First-principles data

Formula & Case & Method & Remark & Result \\
\hline
TiSi2(001) (Strukturbericht C54, clean surface) & surface Ti atom (bonded to 8 Si, and to C and Co of the adsorbate; level with the adsorbate-free surface's top heavy atom) beside reacted CoCp(CO)2 (split into C5H5Co (on Si and Ti), CO (on Ti) and CO (on Si and Ti)), θ = 0.64 nm⁻² & RPBE ΔSCF on r2SCAN+rVV10 geometries & its lab check passed, but had no case like this; the thin slab distorts; the surface is metastable, as it has a lower form; other products may be lower & Ti 2p3/2 relative binding energy (substrate line set to zero) 0.27 eV \\
clean (100) surface of TiN & surface Ti atom (bonded to 5 N, and to N of the adsorbate; 0.2 Å above the adsorbate-free surface's top heavy atom) beside the adsorbed product of the step SiMe3(NMe2) → SiMe3* + NMe2*, θ = 0.86 nm⁻² & r2SCAN ΔSCF on r2SCAN+rVV10 geometries & its lab check passed, but had no case like this; the product may have lower forms & Ti 2p3/2 relative binding energy (substrate line set to zero) 0.46 eV; Ti 2p3/2 CLS in the initial-state approximation, relative to the substrate peak 0.43 eV; relaxation contribution to the Ti 2p3/2 chemical shift with respect to the substrate peak 0.03 eV \\